First-principles data

Crystal  Space group  System  Functional  Remark  Result  measured
Hg₅S₃Te₂  Cm  v_Hg⁰ (site 5 of 5), 30-atom cell, from the pure elements  PET-MAD-S 1.6 (machine-learned potential)  -  formation enthalpy 1.08 eV  -
Ti2MnCo  P4/mmm  (110) surface, 8.4 Å film  PBE  -  calculated band gap Eg 0.00 eV  -
keatite (SiO₂)  -  (001)-oriented surface, 9.1 Å film  MS2  doubtful: it includes the strain energy of another functional's geometry  surface energy σ 2.16 J m⁻²  SiO2 (amorphous): mean surface energy = 0.259 J/m² (296 K, surface in air, HF solution calorimetry)
Al₃P₂As  Imm2  (100)-oriented surface, 5.8 Å film  LDA  -  average nearest-neighbor distance 2.348 angstrom; vertical distance between the film's topmost and bottommost nuclei 4.420 angstrom; smallest interatomic separation 2.313 angstrom  -
AgInTe₂  R3m  (112̄0)-oriented surface, 9.3 Å film  PBEsol  doubtful: it includes the strain energy of another functional's geometry  surface energy σ 0.25 J m⁻²  -
HfCoSi  F4̄3m  (110)-oriented surface, 6.1 Å film  PBE  -  average nearest-neighbor distance 2.366 angstrom; vertical distance between the film's topmost and bottommost nuclei 4.087 angstrom; smallest interatomic separation 2.336 angstrom  -
wurtzite HgS  P63mc  (11-20) surface, 10.4 Å film  PBE  doubtful: it includes the strain energy of another functional's geometry  surface energy σ 0.13 J m⁻²  -
Sn3SiGe  Pm  -  r²SCAN  -  atomic volume 29.5 A^3/atom  -
3R-MoSSe  R3m  two-dimensional structure, 1 layer  PBE+D3(BJ)  -  ΔHf -0.73 eV atom⁻¹  -
Ti₄CN  Cmmm  v_C⁰, 24-atom cell, from the pure elements  r²SCAN  doubtful: it includes the strain energy of another functional's geometry  formation enthalpy 2.59 eV  -
Sr  Fm-3m  (001) surface, 15.0 Å film  MACE-MPA-0 (machine-learned potential)  -  surface energy σ 0.28 J m⁻²  -
lonsdaleite (C)  -  (101̄0)-oriented surface, 8.7 Å film, hydrogen-capped  PBE0@PBE  -  calculated lowest direct band-gap energy E_dir 3.539 eV  bulk C (diamond, Fd-3m): smallest direct gap = 7.3 eV (Γ25'v to Γ15c)
Ti₃Sn  Pm3̄m  Ti_Sn⁰, 32-atom cell, Sn-rich  PET-OMat-S (machine-learned potential)  -  formation enthalpy 1.44 eV  -
GdN  -  film with its surfaces parallel to the (001) planes, about 12 Å thick  LDA  -  D(E) averaged from about 0.2 eV below to about 0.2 eV above EF 0.030 states/eV per atom; spin polarization near the Fermi level 47.68 %; maximum atom-resolved spin moment 6.810 μB  -
HfTiO4  P21  (100) surface, 9.9 Å film  PBE  -  calculated band gap Eg 2.41 eV  HfTiO4 (orthorhombic, Pbcn): optical gap = 3.42 eV (film, annealed, indirect allowed transition, XPS Hf:Ti 0.38:0.62, optical absorption)
AgBiS  Pnma  (010) surface, 4.4 Å film  vdW-DF  -  IP 5.10 eV  -
TiNiSi₂  Pmn2₁  (100)-oriented surface, 3.8 Å film  RPBE  -  work function Φ 4.38 eV  -
ZrPtS2Se2  Pm  sheet, 1 layer  PBE0@PBE  doubtful  IP 6.14 eV  -
ZrPtGe  F4̄3m  -  HSEsol  -  calculated band gap Eg 1.64 eV  -
ZrPtGe2  Pmn21  (100) surface, 4.1 Å film  PBEsol  -  work function Φ 4.57 eV  -
AuCuSn₂  P3̄m1  (112̄0)-oriented surface, 6.3 Å film  PBE  -  work function Φ 4.44 eV  -
Pb₆S₅Se  C2/m  (010)-oriented surface, 18.9 Å film  r²SCAN  -  IP 4.26 eV  -
LiMg₇  P6̄m2  Mg_Li⁰, under +0.5% of biaxial strain in the (0001) plane, 48-atom cell  PBE+D3(BJ)  -  D(E) averaged from about 0.4 eV below to about 0.4 eV above EF 0.389 states/eV per atom  -
Na₂Zn₂S₃  P2₁/c  (010)-oriented surface, 7.1 Å film  HSE06@PBE  -  electron affinity (EA) 2.13 eV  -